{"formula": "CuAsO4", "sg": "#12", "case": "at T = 600 K", "xc": "r2SCAN+rVV10", "a-axis κph within one 100 nm crystallite [W/m·K]": 3.5, "lattice contribution to the thermal conductivity along b within one grain of size 100 nm [W/m·K]": 32, "intragranular κ_lat along the c axis (grain size 100 nm) [W/m·K]": 10}
{"formula": "Ca2MgSb2", "sg": "#36", "xc": "r2SCAN+rVV10", "√⟨u_a²⟩ of Ca at 298 K [angstrom]": 0.109, "b-axis RMS displacement of Ca at 298 K [angstrom]": 0.126, "rms displacement of Ca along c at 298 K [angstrom]": 0.158, "√⟨u_a²⟩ of Mg at 298 K [angstrom]": 0.103, "b-axis RMS displacement of Mg at 298 K [angstrom]": 0.114, "rms displacement of Mg along c at 298 K [angstrom]": 0.131}
{"formula": "SrCaZnSbP", "sg": "#36", "xc": "r2SCAN+rVV10", "cV(298 K) [J g⁻¹ K⁻¹]": 0.343}
{"formula": "AgAlTeS", "sg": "#9", "case": "holes", "xc": "r2SCAN + spin-orbit coupling", "S at carrier concentration 1e+18 cm⁻³ and T = 600 K [μV/K]": 686, "S at carrier concentration 1e+19 cm⁻³ and T = 600 K [μV/K]": 489, "S at carrier concentration 1e+20 cm⁻³ and T = 600 K [μV/K]": 302, "S at carrier concentration 1e+21 cm⁻³ and T = 600 K [μV/K]": 142}
{"formula": "LiAg3Ir2O6", "sg": "#12", "xc": "r2SCAN", "magnetic moment per atom [μB/atom]": 0.2}
{"formula": "FeIr3", "sg": "#221", "xc": "r2SCAN", "remark": "without LO-TO splitting", "top zone-centre optical mode [1/cm]": 199}
{"formula": "FeZrF6", "sg": "#2", "xc": "r2SCAN+U", "averaged Fe self-IFC [N/m]": 189, "averaged Zr self-IFC [N/m]": 471, "averaged F self-IFC [N/m]": 118}
{"formula": "gallium tantalate", "sg": "#30", "case": "at T = 600 K", "xc": "r2SCAN", "median mean free path of heat-carrying phonons [nm]": 14, "median vg of heat-carrying phonons [km/s]": 2.9, "median τph (heat carriers) [ps]": 4.1}